Simulation summary

We ran DFT-r2SCAN on ScMn2 intermetallic (P63/mmc) (remark: doubtful: it includes the strain energy of another functional's geometry) and found that its formation energy is 0.2 eV/atom.
We ran DFT-r2SCAN on the niobium titanium selenide NbTiSe4 (Pmn21) and found that its mass density is 5.685 g/cm³, its average nearest-neighbour interatomic distance is 2.531 Å, its lattice parameter a is 3.530 Å and its average Se-site bond length (3 nearest neighbors) is 2.565 Å.